When the Ta₅PtZn₂(111) surface (P4̄m2) is calculated with DFT (r2SCAN), the surface energy γ is 2.3 J/m^2.
We ran DFT (r2SCAN) on Li₂BeS₂ (Ibam) and found that its ρ_calc is 1.96 g/cc, its formation energy with respect to competing phases is 72 meV/atom and its crystal binding energy relative to isolated atoms is 3.90 eV atom⁻¹.
When BiAsSe3 (Pnma) is calculated with HSE06+D3, the calculated band-gap energy is 1.1 eV.
When cubic NaTaO₃ is calculated with DFT (r2SCAN), the calculated Eg^dir is 3.57 eV. In experiments on NaTaO3 (perovskite, Pnma), the band gap is 4.0 eV (approximate).
We ran DFT (r2SCAN) on the CoRuP₂(010) surface (P2₁) (NM calculation) and found that its surface energy γ is 1.9 J/m^2.
We ran DFT (r2SCAN) on tetragonal Fe₃B (I4̄) and found that its shear modulus is 95 GPa and its E is 246 GPa. As measured, Fe3B (amorphous) has a Young's modulus of 175.5 GPa (293 K).
When the ZrRhIr₂PdAu(001) surface (C2/m) is calculated with DFT (r2SCAN) (remark: on (001), next to Au and Pd), the r2SCAN final-state (FS) energy of H₂O split into neighbouring adsorbates is 0.97 eV.
We ran RPBE on the Sr₃Ni₄(0001) surface (R3̄m) (slab: large) and found that its hydrogen adsorption energy calculated with the RPBE functional is -0.49 eV, its *CO adsorption energy ΔE from RPBE is -0.39 eV and its RPBE adsorption energy of H relative to that of CO is -0.10 eV.